Formula & Symmetry & Case & Method & Remark & Result \\
\hline
TiV$_3$O$_8$ & P1 & Fe at the vanadium position (site 1 of 3), 1 out of 9 & DFT (LDA) & doubtful: it includes the strain energy of another functional's geometry & ΔE$_{sub}$ 3.83 eV \\
In$_6$Te$_3$SeS$_4$ & P1 & - & DFT (r2SCAN) & - & ΔE$_f$ -0.55 eV/atom \\